Calculated properties

formula  symmetry  system  method  remark  result
the gas-phase ligand exchange SiH2I2 + SiH2I2 → SiHI3 + SiH3I  -  -  ωB97M-V//ωB97X-D3(BJ)  not checked against measurements  ΔH‡(298 K) relative to separated reactants on the singlet surface 169.5 kJ/mol
amorphous Ga-Zn oxide (Ga:Zn = 1:2)  -  O atom (bonded to 1 Ga and 2 Zn at 1.84 to 2.03 Å), defect-free, quenched sample 6  LAK on r²SCAN geometries  such values missed their lab check; a learned potential made the glass  ¹⁷O C_Q 3.79 MHz
amorphous MgAl2O4 network  -  reaction Al-O + HF → Al-F + H-O of one molecule with one Al-O bond, for cleavage of an individual 1.76 Å Al–O bond chosen for a low-lying transition state, target Al bearing 4 O, departing O shared by 2 Al and 1 Mg at 109° and 151° to that bond  rev-vdW-DF2 on r²SCAN+rVV10 geometries  barely checked against measurements; a learned potential made the glass; other bonds change too; probably about 0.2 eV too low, to judge by coupled cluster on molecules; the search is unsure in glasses with a metal; the attacked bond doesn't fully break; a higher saddle may lie on the way  transition-state energy relative to the gas-phase molecule and pristine glass -0.35 eV
titanium silicide (TiSi2)  Fddd, orthorhombic  scandium diffusing by the vacancy mechanism, Ti-substitutional, in a pair with V_Ti, axes chosen so that c > b > a, rich limits at Δμ_i = 0 or zero vacancy formation energy, whichever is reached first, without other compounds  PBEsol on r²SCAN geometries  the same calculation in r2SCAN missed its lab check; an upper bound; diffusion in real samples may be far faster  diffusion activation energy at the equilibrium vacancy concentration under Ti-rich conditions 8.00 eV; diffusion activation energy at the equilibrium vacancy concentration under Si-rich conditions 5.99 eV
a Ge dangling bond (backed by two Ge and one Si) with added SH near the interface of SiO2 on relaxed Si0.25Ge0.75(001)  -  0.5 Å into the Si0.25Ge0.75 from interface 2  DFT-HSE06  one site in one model; the site was built around H, so may be tight; a lower structure may be missing; its depth differs with its charge; not checked against measurements  E_B vs. free SH radical, positive if bound, constant charge 0 2.36 eV; SH removal energy to a free SH radical with E_F at the Si0.25Ge0.75 valence-band maximum 2.36 eV; binding energy (positive if bound) relative to a free SH radical, Fermi level at mid-gap of Si0.25Ge0.75 1.95 eV; E_bind (> 0 for bound) with respect to free SH•, E_F at CBM(Si0.25Ge0.75) 1.54 eV
amorphous form of In2O3  -  O atom (bonded to 3 In at 2.06 to 2.10 Å), pristine structure from quench run 5  r²SCAN with semicore states  such values missed their lab check; a learned potential made the glass  ¹⁷O C_Q 5.21 MHz
Si→Ru substitution at the coincident-site-lattice interface of C54 TiSi2(001) and two-layer graphene  -  1 solute per 0.59 nm², 1:4 surface-cell match, 0.1° rotation, graphene strained -2.8% and -3.4%, a < b < c setting  RPBE+D4  not checked against measurements; an idealized interface, with no sites tried inside the graphene  E_seg,min (from a substitutional site in bulk TiSi2, negative if bound) -2.74 eV
hydroxylated α-Al2O3 substrate, (0001) face, bridging OH site density 15.3 nm⁻²  -  reaction O-H* + O-HfCl3* → (O)2HfCl2* + HCl (later ligand exchange; following O-H* + HfCl4 → O-HfCl3* + HCl; the grafted Hf is bonded to one O and two OH of the surface), slab model with a 1.37 nm² lateral cell  HSE06-D3(BJ)//r²SCAN+rVV10  not checked against measurements  ΔE_rxn (separated products, best site found) 1.58 eV
the gas-phase silylation MoH2Cp2 + SiHCl3 → MoH(SiCl3)Cp2 + H2  -  -  ωB97M-V//ωB97X-D3(BJ)  not checked against measurements  enthalpy change from reactants to products at 298 K -77.2 kJ/mol; molar Gibbs energy change on reaction at 100 °C and a pressure of 1 bar -55.2 kJ/mol; molar Gibbs energy change on reaction at 200 °C and a pressure of 1 bar -49.3 kJ/mol; molar Gibbs energy change on reaction at 300 °C and a pressure of 1 bar -43.6 kJ/mol; molar Gibbs energy change on reaction at 400 °C and a pressure of 1 bar -38.1 kJ/mol
adsorbate-free NiO(100)  -  reaction NiCl2(PMe3)* + 2 H* (on O) → Ni vacancy holding 2 H + NiCl2(PMe3)(g) at a top Ni atom (originally bonded to 5 O), periodic surface cell, 1.38 nm² in area  ωB97M-V//r²SCAN+rVV10  not checked against measurements; a structure isn't fully relaxed; another spin state is close in energy  E_des(etch product) 3.24 eV
bare (0001) surface of α-quartz SiO2, capped by siloxane (Si–O–Si) bridges  -  etch step (*O)2SiF2 + HCl(g) → (*O)SiClF2 + *OH (HCl breaking the Si-O back bond; once the site has reacted with 2 HF), simulation box with 1.44 nm² in-plane area  r²SCAN+rVV10  -  Δμ_⊥ per cell (initial surface → TS, outward positive) -0.29 e Å; shift in the cell's outward dipole moment in the adsorbed-product state, referenced to the surface before the step 0.16 e Å
free-standing ZrO2 slab (parent phase: monoclinic P21/c, orientation: (-111), cation layers: 6)  -  with 2 H2O taken up on each face, doped with 2 N for O and 1 O vacancy per 44 Å² cell, dopants in the outermost cation layer  r²SCAN+rVV10  not checked against measurements; sensitive to the arrangement of H  change in the vacuum level difference across the slab relative to the undoped slab (surface closer to the dopants minus surface farther away) -0.83 eV
gallium arsenide (GaAs)  -  oxygen at the arsenic position, charge +1, C3v symmetry, local vibrational mode: the highest of 2, 2-fold degenerate  DFT-r2SCAN  -  ω_harm 394 cm-1; harmonic wavenumber for a supercell of 64 lattice sites with single-k-point sampling 395 cm-1; ω_harm (¹⁶O→¹⁸O at defect O) 373 cm-1
bare (110)-oriented Mo  -  band of the antisymmetric stretch of H bonded to Mo and Si (mixed with the symmetric stretch of H bonded to Mo and Si; the lower in wavenumber of 2 such; one mode per cell) at the reacting site before the step SiH2Cl* → SiH2* + Cl* (earlier: SiH2Cl2 dissociates at its bond to Cl), computational cell 1.1 nm² in area  rev-vdW-DF2  such values missed their lab check in r2SCAN+rVV10  harmonic vibrational wavenumber ν̃ 1008 cm-1
monoclinic HfO2  -  pair made of fluorine at the oxygen position and yttrium at the hafnium position, charge -1, spin 1/2, on the O site with 3 Hf at a mean 2.08 Å, about C1 symmetry, nucleus: Hf with 6 O at 2.07 to 2.27 Å and 1 F at 2.16 Å, with the most spin  DD-PBE0 on HSE06 geometries  hardly checked against measurements for such a metal; the orbital term is left out, and may be large; the isotropic part lacks core polarization  isotropic hyperfine coupling constant of ¹⁷⁷Hf -8.12 MHz; dipolar ¹⁷⁷Hf hyperfine coupling constant T (A∥ = a_iso + 2T) 7.53 MHz
Ni(CO)4(ads) on NiSi2(111) (Si-term., 5.2 CH3/nm² preadsorbed)  -  slab area 1.15 × 10⁻¹⁴ cm² per cell  optB88-vdW//rev-vdW-DF2  the same calculation in rev-vdW-DF2 missed its lab check on clean surfaces  E_ads (negative if bound) -0.53 eV; change in adsorption energy relative to the clean surface (positive = weaker binding) -0.03 eV
molybdenum phosphide (MoP)  P-6m2, hexagonal  germanium diffusing by the vacancy mechanism, P-site substitutional–vacancy pair, vacancy also on the P site  optB86b-vdW on r²SCAN geometries  not checked against measurements; activation energies built on it missed their lab check  in-plane migration barrier, (001) plane 1.90 eV; upper limit on the migration energy for diffusion in all three dimensions 4.12 eV; maximum saddle-point energy of the dopant-moving jumps, with the lowest dopant–vacancy pair as zero 1.79 eV
CH3CHCHNCH3* on Al/Cu-terminated θ-CuAl2(101)  -  -  optB88-vdW//rev-vdW-DF2  the same calculation in rev-vdW-DF2 missed its lab check  formation energy relative to CH4(g), NH3(g) and H2(g) 3.00 eV
bare wurtzite ZnO(10-10) surface  -  O atom (in C3H7O; bonded to C, and to 2 Zn of the surface) of the adsorbed product of the step Ti(OiPr)4 → Ti(OiPr)3* + OiPr*, surface coverage 0.75 nm⁻²  HSE06 ΔSCF on r²SCAN+rVV10 geometries  not checked against measurements; the product may have lower forms  oxygen 1s core-level binding-energy shift relative to O bonded to C and Ti in gaseous Ti(OiPr)4 -0.73 eV
CoAl  Pm-3m  in shear on (123) along [-1-11], other stresses relaxed  DFT-r2SCAN  this method missed its lab check  ideal shear strength τ_max (first peak of true stress vs. strain) 14.4 GPa; theoretical strength as a fraction of the shear modulus (τ_th/μ) 0.115
gallium aluminum arsenide (Ga7AlAs8)  F-43m, cubic  fluorine at the arsenic position, ordered-alloy host, Wyckoff position 16e, coordinated by 1 Al and 3 Ga (mean bond length 2.45 Å)  DFT-HSE06  spin-orbit coupling matters here, and is left out  (2+/0) defect level above the top of the valence band 0.66 eV; (2+/0) defect level below the bottom of the conduction band 0.83 eV
indium gallium zinc oxide (InGaZnO4)  P2/m, monoclinic  manganese at the gallium position, spin-5/2 centre with charge -1 and pseudo-Cs symmetry, Ga/Zn row-ordered structure  r²SCAN on HSE06 geometries  -  total gallium spin population 0.02 electrons; total indium spin population 0.01 electrons; total manganese spin population 4.57 electrons; total oxygen spin population 0.37 electrons; total zinc spin population 0.03 electrons
gas-phase dissociation MnCp(CO)2(N2) → Mn(CO)2(N2) + Cp  -  -  r²SCAN-D4//ωB97X-D3(BJ)  not checked against measurements; the double hybrid and the other functionals disagree  0 K bond dissociation energy 4.41 eV
α-Ga2O3 (R-3c) with Si on 3.12% of the Ga sites (1.3×10²¹ cm⁻³)  -  periodic array of neutral dopants, at the undoped r2SCAN lattice, no spin-orbit coupling  TASK on r²SCAN geometries  the same calculation in HSE06 missed its lab check  optical mass for the same number of electrons added to the frozen bands of the undoped host 0.447 mₑ; unscreened plasma frequency ħω_p (rigid-band model of the undoped host, same electron density) 2.00 eV
polar tetragonal (P4mm) PbTiO3(001) slab between the (001) faces of two short-circuited rhodium electrodes  -  16 cation planes, TiO2/PbO terminated (bottom/top), fcc Rh electrodes strained to the film, abrupt monodomain model, P pointing toward the top interface  TASK on r²SCAN+rVV10 geometries  the same calculation in HSE06 missed its lab check  Φ_n (P pointing away from the interface) 1.11 eV; Φ_n (P pointing toward the interface) 1.03 eV; hole Schottky barrier height with polarization pointing away from the interface 1.44 eV; hole injection barrier at the electrode to which the polarization points 1.52 eV
Hf_1 on clean ZrN(100)  -  -  transition-state theory on rev-vdW-DF2 with r²SCAN+rVV10's prefactor  the same calculation in r2SCAN+rVV10 missed its lab check on barriers; the program warned about an electronic state  hopping rate per path in the easiest direction at 25 °C 0.052 s⁻¹; hopping rate per path in the easiest direction at 100 °C 26 s⁻¹; hopping rate per path in the easiest direction at 250 °C 32000 s⁻¹; hopping rate per path in the easiest direction at 400 °C 1.6e+06 s⁻¹
GaS multilayer (N = 4) with stacking sequence (AbbA)(BaaB)(AbbA)(BaaB)  -  site order: bottom to top, uppercase = anion  r²SCAN+rVV10  not checked against measurements  atom-averaged electrostatic potential of layer 2 minus that of layer 1 (counting from the bottom) 6.9 mV; transferred electron density Δn from layer 1 (lower) to layer 2 (upper) -0.03 ×10¹² cm⁻²; atom-averaged electrostatic potential of layer 3 minus that of layer 2 (counting from the bottom) 0.0 mV; transferred electron density Δn from layer 2 (lower) to layer 3 (upper) 0.00 ×10¹² cm⁻²; atom-averaged electrostatic potential of layer 4 minus that of layer 3 (counting from the bottom) -6.9 mV; transferred electron density Δn from layer 3 (lower) to layer 4 (upper) 0.03 ×10¹² cm⁻²
magnesium zinc selenide (MgZnSe2)  P-4m2, tetragonal  indium at the zinc position, ordered phase of the alloy  r²SCAN+rVV10 with HSE06 band edges  a further charge may be stable; this method missed its lab check  most positive stable charge state 1 e; minimum stable charge state 0.00 e
amorphous In-Ga oxide (In:Ga = 1:5)  -  O atom (bonded to 1 In and 3 Ga; 3.10 Å from the defect) at an O vacancy (charge +2; the missing O was bonded to 3 Ga; nearest metals Ga at 2.0 Å, Ga at 2.0 Å, Ga at 2.3 Å, Ga at 2.8 Å and Ga at 3.0 Å)  DFT-r2SCAN  not checked against measurements; a learned potential made the glass; without the cell's charged background, about 0.2 eV higher per unit of positive charge; with the core hole its sign may differ  initial-state ΔBE(O 1s) vs. the O mean in the defect-free film 0.58 eV; initial-state O 1s core-level binding energy shift relative to the same atom in the defect-free structure 0.05 eV
bare Al(111)  -  reaction SiCl4 → SiCl3* + Cl* (dissociative adsorption), 1.10 nm² cell  transition-state theory on rev-vdW-DF2//r²SCAN+rVV10  r2SCAN+rVV10 missed its lab check on barriers  log10 of the rate constant in s⁻¹ from the adsorbed state at 300 °C 6.8; log10 of the rate constant in s⁻¹ from the adsorbed state at 400 °C 7.7
beryllium-doped wurtzite ZnO (8.33% of cation sites)  -  (0001) layer under equibiaxial strain of -2%, one Zn44Be4O48 special quasi-random cell, domain-wall-free polarity inversion through the h-BN-like layered structure  r²SCAN+rVV10  -  mean anion displacement relative to the cations 1.362 Å; effective charge per anion over the polarization reversal path -1.95 e
Ge  -  gallium–vacancy pair, most stable configuration of each charge state  DFT-HSE06  the spin is unsure  hydrostatic strain-induced shift in formation energy for charge state q = -1 at ΔV/V = -1.5%, with E_F at the valence band maximum -91 meV; hydrostatic strain-induced shift in formation energy for charge state q = -1 at ΔV/V = +1.5%, with E_F at the valence band maximum 67 meV; change in defect formation energy at +2% biaxial strain in the (001) plane, most favorable orientation, charge state -1, Fermi level at the VBM -117 meV; formation energy at -1% strain under [110] uniaxial stress relative to the unstrained crystal, charge state -1, energetically most favourable orientation, Fermi level at the valence band maximum -126 meV; formation energy at +1% strain under [110] uniaxial stress relative to the unstrained crystal, charge state -1, energetically most favourable orientation, Fermi level at the valence band maximum -30 meV